First-principles data

Q: What does r2SCAN give for LuPtSn (Pnma, #62)?
A: The theoretical density is 12.85 g/cm^3, the energy relative to competing phases is 39 meV/atom, the cohesive energy per atom is 5.48 eV atom⁻¹ and the N(EF) is 0.40 per eV per atom.

Task: estimate the PBE result for LaOs3Al2 (P6/mmm, #191).
Answer: theoretical density 11.81 g/cm^3, energy relative to competing phases 113 meV/atom, cohesive energy per atom 6.26 eV atom⁻¹ and N(EF) 1.35 per eV per atom

Task: estimate the r2SCAN result for LiMgPdGe (F-43m, #216).
Answer: theoretical density 5.84 g/cm^3, energy relative to competing phases 9 meV/atom, cohesive energy per atom 3.35 eV atom⁻¹ and N(EF) 0.28 per eV per atom

Q: What does r2SCAN+D4 give for PoS2 (P-3m1, #164)?
A: The theoretical density is 5.72 g/cm^3 and the energy relative to competing phases is -61 meV/atom.

Q: What does r2SCAN give for Ba4InSn3 (Pmm2, #25)?
A: The theoretical density is 5.22 g/cm^3, the energy relative to competing phases is 10 meV/atom, the cohesive energy per atom is 3.33 eV atom⁻¹ and the N(EF) is 0.41 per eV per atom.

Task: estimate the PBEsol result for Lu2ZrSb2 (P4/nmm, #129).
Answer: theoretical density 9.07 g/cm^3 and N(EF) 0.51 per eV per atom

Task: estimate the r2SCAN result for KAgMg2F6 (P4/mmm, #123).
Answer: theoretical density 4.19 g/cm^3, energy relative to competing phases 9 meV/atom and cohesive energy per atom 4.41 eV atom⁻¹

Q: What does r2SCAN+rVV10 give for LuPtZn (Pnma, #62)?
A: The theoretical density is 13.21 g/cm^3, the energy relative to competing phases is -83 meV/atom, the cohesive energy per atom is 5.17 eV atom⁻¹ and the N(EF) is 0.39 per eV per atom.

Q: What does r2SCAN+rVV10 give for Ti8CO4 (P-4m2)?
A: The theoretical density is 5.12 g/cm^3, the energy relative to competing phases is 106 meV/atom, the cohesive energy per atom is 6.42 eV atom⁻¹ and the N(EF) is 0.71 per eV per atom.

Task: estimate the r2SCAN result for Sr2PbO3 (C2, #5).
Answer: theoretical density 6.79 g/cm^3, energy relative to competing phases 34 meV/atom and cohesive energy per atom 4.85 eV atom⁻¹

Q: What does r2SCAN+rVV10 give for CsCu2Br3 (Cmcm, #63)?
A: The theoretical density is 4.95 g/cm^3, the energy relative to competing phases is 1 meV/atom and the cohesive energy per atom is 3.18 eV atom⁻¹.

Q: What does r2SCAN+rVV10 give for Na2Al2O(BO3)2 (P-31c)?
A: The theoretical density is 2.56 g/cm^3, the energy relative to competing phases is 23 meV/atom and the cohesive energy per atom is 6.05 eV atom⁻¹.
Measurements on Na2Al2O(BO3)2 (P-31c) find a density of 2.532 g/cm³ (trigonal, powder, calculated from X-ray cell, X-ray Rietveld refinement).

Q: What does r2SCAN give for anti-Ruddlesden-Popper Sr4Sb2O (I4/mmm)?
A: The theoretical density is 4.72 g/cm^3, the energy relative to competing phases is -72 meV/atom and the cohesive energy per atom is 3.98 eV atom⁻¹.

Q: What does r2SCAN+rVV10 give for Al2PBr3 (P21/m, #11)?
A: The theoretical density is 3.06 g/cm^3, the energy relative to competing phases is 108 meV/atom and the cohesive energy per atom is 3.55 eV atom⁻¹.

Q: What does r2SCAN give for RbBa4Zn2Al3Bi (P-6m2)?
A: The theoretical density is 4.89 g/cm^3, the cohesive energy per atom is 2.68 eV atom⁻¹ and the N(EF) is 0.127 per eV per atom.

Task: estimate the r2SCAN+rVV10 result for MgSb2O4 (P42/mbc, #135).
Answer: theoretical density 5.22 g/cm^3 and cohesive energy per atom 4.64 eV atom⁻¹
As measured, MgSb2O4 (P42/mbc) has a density of 5.09 g/cm³.

Q: What does r2SCAN give for Rb2TiMo3O12 (R32, #155)?
A: The theoretical density is 4.28 g/cm^3, the energy relative to competing phases is 10 meV/atom and the cohesive energy per atom is 5.56 eV atom⁻¹.

Q: What does vdW-DF3-opt2 give for Zr4ONCl4 (P-3m1)?
A: The theoretical density is 5.00 g/cm^3, the energy relative to competing phases is 98 meV/atom and the N(EF) is 0.40 per eV per atom.

Task: estimate the r2SCAN+rVV10 result for Lu2CdTe4 (Fd-3m).
Answer: theoretical density 6.85 g/cm^3, energy relative to competing phases 10 meV/atom and cohesive energy per atom 4.18 eV atom⁻¹

Q: What does r2SCAN+D3 give for Ba2OsH6 (Fm-3m, #225)?
A: The theoretical density is 6.09 g/cm^3 and the energy relative to competing phases is -210 meV/atom.

Task: estimate the r2SCAN result for LuZnSi (P-6m2).
Answer: theoretical density 8.07 g/cm^3, energy relative to competing phases 11 meV/atom, cohesive energy per atom 4.11 eV atom⁻¹ and N(EF) 0.33 per eV per atom

Q: What does r2SCAN give for Tm4Pt17Al3 (P4/mmm, #123)?
A: The theoretical density is 17.63 g/cm^3, the energy relative to competing phases is 14 meV/atom and the N(EF) is 0.37 per eV per atom.

Task: estimate the r2SCAN+rVV10 result for NaCa2YO4 (Pmmm, #47).
Answer: theoretical density 3.91 g/cm^3 and cohesive energy per atom 5.84 eV atom⁻¹

Task: estimate the r2SCAN result for Rb2SiAs2F12 (R-3, #148).
Answer: theoretical density 3.14 g/cm^3, energy relative to competing phases 45 meV/atom and cohesive energy per atom 4.15 eV atom⁻¹

Task: estimate the r2SCAN result for YRh2Zn3 (Cmmm, #65).
Answer: theoretical density 8.30 g/cm^3, energy relative to competing phases 20 meV/atom and N(EF) 0.42 per eV per atom

Q: What does r2SCAN+rVV10 give for double perovskite Cs2NaLaCl6?
A: The theoretical density is 3.29 g/cm^3, the energy relative to competing phases is 17 meV/atom and the cohesive energy per atom is 4.01 eV atom⁻¹.
In the lab, Cs2NaLaCl6 (elpasolite, Fm-3m) shows a density of 3.26 g/cm³ (single crystal, Ce-doped).

Q: What does r2SCAN+rVV10 give for K2Zn3SnAs4 (Cm, #8)?
A: The theoretical density is 4.68 g/cm^3, the energy relative to competing phases is 3 meV/atom, the cohesive energy per atom is 2.71 eV atom⁻¹ and the N(EF) is 0.01 per eV per atom.

Q: What does r2SCAN give for MoGa3 (I4/mmm)?
A: The theoretical density is 8.41 g/cm^3, the energy relative to competing phases is 98 meV/atom, the cohesive energy per atom is 3.62 eV atom⁻¹ and the N(EF) is 0.22 per eV per atom.

Task: estimate the r2SCAN result for ordered Mg0.5Zn0.5ThN2 (Pmc21, #26).
Answer: theoretical density 9.16 g/cm^3, energy relative to competing phases 5 meV/atom and cohesive energy per atom 5.56 eV atom⁻¹

Task: estimate the r2SCAN+rVV10 result for TlPaOBr4 (C2/m).
Answer: theoretical density 6.02 g/cm^3, energy relative to competing phases -22 meV/atom and cohesive energy per atom 4.45 eV atom⁻¹

Task: estimate the r2SCAN result for Dy3Hg2CdSn2 (Cmcm, #63).
Answer: theoretical density 10.38 g/cm^3, energy relative to competing phases 29 meV/atom and N(EF) 0.51 per eV per atom

Task: estimate the r2SCAN+rVV10 result for Ti2NbB4Cl2 (P-3m1, #164).
Answer: theoretical density 4.65 g/cm^3, energy relative to competing phases 45 meV/atom, cohesive energy per atom 6.20 eV atom⁻¹ and N(EF) 0.23 per eV per atom